First-principles data

r2SCAN+rVV10 gives Mn-doped monoclinic HfO2 (P21/c) with Mn on 3.12% of cation sites and charge-compensating vacancies on 1.56% of O sites (0 GPa, Hf31MnO63 quasirandom supercell, single configuration) a mean Bader net atomic charge on manganese of 1.51 e, a mean Bader net atomic charge on hafnium of 2.72 e and a mean Bader net atomic charge on oxygen of -1.36 e. r2SCAN+rVV10 gives Mn-doped tetragonal (P42/nmc) Hf0.5Zr0.5O2 with Mn on 9.38% of cation sites and compensating vacancies on 4.69% of O sites (0 GPa, Zr15Hf14Mn3O61 quasirandom supercell, single configuration) (remark: the tetragonal cell is distorted, and is tetragonal only on average; an electronic state is unsure) a mean Bader net atomic charge on manganese of 1.54 e, a mean Bader net atomic charge on hafnium of 2.73 e, a mean Bader net atomic charge on zirconium of 2.69 e and a mean Bader net atomic charge on oxygen of -1.36 e. r2SCAN+rVV10 gives Mn-doped tetragonal (P42/nmc) ZrO2 with Mn on 6.25% of cation sites and compensating vacancies on 3.12% of O sites (0 GPa, Zr30Mn2O62 quasirandom supercell, single configuration) a mean Bader net atomic charge on manganese of 1.53 e, a mean Bader net atomic charge on zirconium of 2.69 e and a mean Bader net atomic charge on oxygen of -1.35 e.